First-principles data

compound	space group	system	functional	remark	result
Cu	Fm-3m	pair of substitutional aluminum atoms on the Cu sublattice, 108-site supercell, pair separation 4.39 Å, lattice-site separation 4.37 Å, 2 common host neighbors	PBEsol on rescaled r2SCAN geometries	the same calculation in r2SCAN missed its lab check on indium's pairs in Cu and Ag; may not be converged with the k-mesh	E_b (positive if bound) -0.002 eV
W-doped (11-22)[1-100] symmetric tilt grain boundary in hcp Ru	-	substituted for Ru, areal solute concentration 4.23 atoms/nm²	r2SCAN + Landauer transport	this method missed its lab check on pure metals' clean boundaries; may not be converged	impurity-induced excess boundary resistance (resistance × area) 0.136 fΩ m²; areal resistance 0.528 fΩ m²; average probability of electron reflection 47.0 %; G/A (Landauer) 0.8901 ×10¹⁵ S/m²
Si(CH3)2(N(CH3)2)(ads) on W(110)	-	-	RPBE//rev-vdW-DF2	the same calculation in rev-vdW-DF2 missed its lab check	formation energy ΔE_f with respect to gaseous CH4, NH3, SiH4 and H2 2.05 eV
reaction of the F⁻ anion with the silicon nitride model compound Si(NH2)2F-NHSiH3 to break the Si–N bond under aqueous conditions	-	2 added explicit waters, c(etchant) = 1 mol/L, along the associative path	r2SCAN-D4/SMD//B3LYP-D4	this method missed its lab check	Gibbs energy of the third reaction intermediate (adduct) minus the summed Gibbs energies of the individual reactants at 25 °C 7.7 kJ mol⁻¹; free energy of the adduct INT4 relative to the isolated reactants at 25 °C 42.9 kJ mol⁻¹; Gibbs energy of the fifth transition state relative to the separated reactants (Si-N breaks and H transfer, 25 °C) 43.8 kJ/mol; Gibbs free energy of the product complex relative to the separated reactants at 25 °C -30.1 kJ mol⁻¹